We ran rigid-ion Morse (force field) on the (0 0 1) rocksalt barium monoxide surface (16.8 Å film) and found that its surface energy γ is 0.58 J/m2.